KZnUN₃ (P2₁/m, #11) was studied in r²SCAN, where its average QTAIM atomic volume of K equals 21.6 Å³, its average QTAIM atomic volume of Zn equals 13.4 Å³, its average QTAIM atomic volume of U equals 16.1 Å³ and its average QTAIM atomic volume of N equals 17.2 Å³.